Calculated properties

HSE12s run on Ta2Si [Pnma], (100) surface, 16.8 Å film (remark: doubtful: it includes the strain energy of another functional's geometry) finished: surface energy = 3.6 J/m²
r²SCAN run on monoclinic rubidium silver mercury selenide (RbAgHgSe2) [No. 12], (010) slab, 8.8 Å thick film finished: surface energy = 0.2 J/m²
PBEsol run on hexagonal tantalum tungsten nitride (TaW3N4) [No. 187], (11-20) slab, 7.2 Å thick film finished: surface energy = 2.3 J/m²
r²SCAN+rVV10 run on Ni3AgSn3 [Cm], (010) surface, 6.1 Å film (remark: doubtful: it includes the strain energy of another functional's geometry) finished: surface energy = 1.3 J/m²
LDA run on (110) tetragonal Co-Ni compound CoNi3 surface [No. 123], 6.9 Å thick film (remark: doubtful: it includes the strain energy of another functional's geometry) finished: surface energy = 3.0 J/m²
PBEsol run on orthorhombic rubidium uranium gold selenide (RbUAuSe3) [No. 63], (110) slab, 11.9 Å thick film finished: surface energy = 0.5 J/m²
MEAM (force field) run on (100) tetragonal Fe-Pd compound Fe4Pd5 surface [No. 139], 8.0 Å thick film finished: surface energy = 2.1 J/m²
HSE06 run on Ta2Ni3Zn [P63/mmc], (10-10) surface, 8.4 Å film (remark: doubtful: it includes the strain energy of another functional's geometry) finished: surface energy = 2.6 J/m²
LDA run on NiZn2Al6 [P-62m], (10-10) surface, 11.9 Å film (remark: doubtful: it includes the strain energy of another functional's geometry) finished: surface energy = 1.3 J/m²
LDA run on tetragonal magnesium tin phosphide (MgSnP) [No. 129], (100) slab, 13.1 Å thick film (remark: doubtful: it includes the strain energy of another functional's geometry) finished: surface energy = 0.6 J/m²
r²SCAN run on GaO [P41212], (001) surface, 13.5 Å film finished: surface energy = 1.8 J/m²
HSE06 run on Ca3CuN2O [P4/mmm], (110) surface, 12.3 Å film (remark: doubtful: it includes the strain energy of another functional's geometry) finished: surface energy = 0.6 J/m²
vdW-DF3-opt2 run on cubic yttrium nickel boride (Y2Ni6B) [No. 225], (111) slab, 17.8 Å thick film (remark: doubtful: it includes the strain energy of another functional's geometry) finished: surface energy = 1.5 J/m²
r²SCAN run on (11-20) rhombohedral Sr-Ag-Bi compound SrAgBi surface [No. 166], 7.5 Å thick film (remark: doubtful: it includes the strain energy of another functional's geometry) finished: surface energy = 0.6 J/m²
HSE06 run on (110) tetragonal Pt-Au compound PtAu surface [No. 129], 7.9 Å thick film (remark: doubtful: it includes the strain energy of another functional's geometry) finished: surface energy = 1.4 J/m²
N12 run on monoclinic cadmium zinc telluride (Cd4ZnTe5) [No. 8], (010) slab, 6.8 Å thick film (remark: doubtful: it includes the strain energy of another functional's geometry) finished: surface energy = 0.2 J/m²
GAM run on BaNiGa3 [I4mm], (100) surface, 11.0 Å film (remark: doubtful: it includes the strain energy of another functional's geometry) finished: surface energy = 0.6 J/m²
LDA (VWN) run on tetragonal strontium rhodium cobalt silicide (SrRhCoSi2) [No. 119], (100) slab, 6.0 Å thick film (remark: doubtful: it includes the strain energy of another functional's geometry) finished: surface energy = 1.7 J/m²
HSE06 run on monoclinic copper antimonide (Cu5Sb) [No. 12], (010) slab, 3.7 Å thick film (remark: doubtful: it includes the strain energy of another functional's geometry) finished: surface energy = 1.0 J/m²
rVV10 run on (010) monoclinic PtPdTe2Se2 surface [No. 7], 6.5 Å thick film (remark: doubtful: it includes the strain energy of another functional's geometry) finished: surface energy = 0.3 J/m²
rMS-RPBEl run on tetragonal lanthanum gallium oxide (La3GaO) [No. 123], (110) slab, 5.3 Å thick film (remark: doubtful: it includes the strain energy of another functional's geometry) finished: surface energy = 0.6 J/m²
LDA+U run on tetragonal strontium calcium titanium oxide (SrCaTi2O6) [No. 121], (100) slab, 10.8 Å thick film (remark: doubtful: it includes the strain energy of another functional's geometry) finished: surface energy = 1.4 J/m²
r²SCAN run on trigonal cesium tin chloride (Cs2SnCl6) [No. 164], (10-10) slab, 6.2 Å thick film finished: surface energy = 0.1 J/m²
PET-OMAD-S (machine-learned potential) run on Sr4Pt2Au [R-3m], (10-11) surface, 8.8 Å film finished: surface energy = 0.4 J/m²